formula; space group; method; remark; net magnetic moment μ [μ_B/atom]
HfTi2N3Br3; P21/m; PBE; -; 0.00
KCuFeSe2; I-4m2; r2SCAN; -; 0.00
KSr(OH)Se·4H₂O; P4mm; r²SCAN+rVV10; -; 0.00
SrRh₂Ga₂; I4/mmm; r2SCAN; -; 0.00
Cs₂CdZnCl₆; Fm3̄m; r²SCAN+rVV10; -; 0.00
Re₂P; Pnma; r2SCAN; -; 0.00
V₃Re; Pm3̄n; PBE; -; 0.00
RbAsO₂; Pbcm; r²SCAN+rVV10; -; 0.00
Co4NiPt; Amm2; r2SCAN; -; 1.41
K₄Co₃FeO₈; P4mm; r²SCAN+U; -; 0.06
LaBiCu₂Se₄; P3m1; r2SCAN; -; 0.00
Li₃PS₄; Cmc2₁; r²SCAN+rVV10; -; 0.00
LiFeO₂; P4₁2₁2; PBE; -; 0.00
TaOsGe; F4̄3m; PBE; -; 0.00
ordered CdBr₀.₇₅Cl₁.₂₅; Pm; HSEsol; -; 0.00
Rb₂KFeF₅; Pccn; r²SCAN+U; the magnetic order is undecided; 0.44